Simulation summary

Formula  Symmetry  Method  Remark  Result
NiNdGe₃  I4mm, #107  r2SCAN meta-GGA  -  shear modulus 46 GPa; Young's modulus 121 GPa
TiLi₂Cl₆  R-3, #148  r2SCAN+rVV10  -  energy of formation -2.00 eV/atom
PaLaO₄  I4₁/amd, #141  HSE06 hybrid DFT  -  volume 13.8 Å³/atom
YbPd2Sn  Fm-3m  r2SCAN meta-GGA  the magnetic order is undecided  net moment 0.10 μB/atom